Computed values

When SnSiO4 (P-1) (wavelength: 248, thickness: 2000, diameter: 80, bias: 5, gap: HSE06, bands: semilocal) is calculated with HSE06, with r2SCAN's spin-orbit correction, the calculated photodiode band gap is 3.35 eV.
We ran HSE06, with r2SCAN's spin-orbit correction on GaZnAsS (Pmm2) (wavelength: 530, thickness: 600, diameter: 10, bias: 0.5, gap: HSE06, bands: semilocal) and found that its calculated photodiode band gap is 1.68 eV.
When HgGeSe$_3$ (C222$_1$) (wavelength: 470, thickness: 400, diameter: 20, bias: 0.8, gap: HSE06, bands: semilocal) is calculated with HSE06, with r2SCAN's spin-orbit correction, the calculated photodiode band gap is 1.61 eV.
We ran HSE06, with r2SCAN's spin-orbit correction on Ga$_2$CaSi$_2$As$_2$ (R-3m) and found that its calculated photodiode band gap is 0.73 eV.
We ran HSE06, with r2SCAN's spin-orbit correction on Y$_3$ONS$_2$ (C2/m) and found that its calculated photodiode band gap is 3.26 eV.
When Ga$_2$PbO$_5$ (Cmcm) (wavelength: 355, thickness: 2000, diameter: 80, bias: 5, gap: HSE06, bands: semilocal) is calculated with HSE06, with r2SCAN's spin-orbit correction, the calculated photodiode band gap is 2.36 eV.
We ran HSE06, with r2SCAN's spin-orbit correction on SnMgN$_2$ (P2$_1$/c) (wavelength: 470, thickness: 500, diameter: 20, bias: 1.2, gap: HSE06, bands: semilocal) and found that its calculated photodiode band gap is 2.21 eV.
When ordered Ba$_{0.5}$Sr$_{0.5}$O (R-3m) (wavelength: 248, thickness: 2000, diameter: 80, bias: 5, gap: HSE06, bands: semilocal) is calculated with HSE06, with r2SCAN's spin-orbit correction, the calculated photodiode band gap is 3.96 eV.
When In2Al3BiSb4 (R3m) (wavelength: 980, thickness: 1000, diameter: 20, bias: 1, gap: HSE06, bands: hse06) is calculated with HSE06, with r2SCAN's spin-orbit correction, the calculated photodiode band gap is 0.71 eV.
When GaAlN2 (Pna21) is calculated with HSE06, with r2SCAN's spin-orbit correction, the calculated photodiode band gap is 4.44 eV.
When orthorhombic perovskite SnSrO$_3$ (Pnma) (wavelength: 248, thickness: 2000, diameter: 50, bias: 3, gap: HSE06, bands: semilocal) is calculated with HSE06, with r2SCAN's spin-orbit correction, the calculated photodiode band gap is 3.54 eV.
We ran HSE06, with r2SCAN's spin-orbit correction on ordered Hg$_{0.125}$Zn$_{0.875}$Te (F-43m) (wavelength: 670, thickness: 2500, diameter: 30, bias: 5, gap: HSE06, bands: semilocal) and found that its calculated photodiode band gap is 1.48 eV.
We ran HSE06, with r2SCAN's spin-orbit correction on InBe$_2$CuSe$_4$ (I-42m) (wavelength: 429, thickness: 400, diameter: 20, bias: 0.8, gap: HSE06, bands: semilocal) and found that its calculated photodiode band gap is 2.17 eV.
We ran HSE06, with r2SCAN's spin-orbit correction on HfOS (Pnma) (wavelength: 355, thickness: 2000, diameter: 80, bias: 5, gap: HSE06, bands: semilocal) and found that its calculated photodiode band gap is 3.13 eV.
We ran HSE06, with r2SCAN's spin-orbit correction on CdIn2S4 (Fd-3m) (wavelength: 355, thickness: 2000, diameter: 50, bias: 3, gap: HSE06, bands: semilocal) and found that its calculated photodiode band gap is 2.24 eV.
When HfSrO$_3$ (Pnma) (wavelength: 193, thickness: 2000, diameter: 80, bias: 5, gap: HSE06, bands: semilocal) is calculated with HSE06, with r2SCAN's spin-orbit correction, the calculated photodiode band gap is 5.75 eV.